Simulation summary

At the r2SCAN meta-GGA level, Al on Zn's site next to Li on Zn's site in zinc-blende ZnSe (space group F-43m) (charge 0, Cs symmetry, atom: the defect's Al, with 4 Se as neighbours) shows a maximum eigenvalue of the atom's 3×3 on-site Hessian block (all other atoms frozen) of 11.5 eV/Å², a self-force constant along the middle principal axis with the rest of the lattice frozen of 10.0 eV/Å² and a lowest eigenvalue of the single-atom Hessian (all other atoms frozen) of 9.86 eV/Å².

According to r2SCAN meta-GGA, Cd on In's site next to interstitial H in zinc-blende InP (space group F-43m) (charge 0, C3v symmetry, atom: the defect's H, with 1 P and 1 Cd as neighbours) has a maximum eigenvalue of the atom's 3×3 on-site Hessian block (all other atoms frozen) of 20.8 eV/Å², a self-force constant along the middle principal axis with the rest of the lattice frozen of 0.70 eV/Å², a lowest eigenvalue of the single-atom Hessian (all other atoms frozen) of 0.70 eV/Å² and a harmonic zero-point energy difference (H minus D) of 58 meV.